{"formula": "Ti₃AlC₄", "sg": "Pm3̄m, cubic", "xc": "r²SCAN", "bulk modulus [GPa]": 246}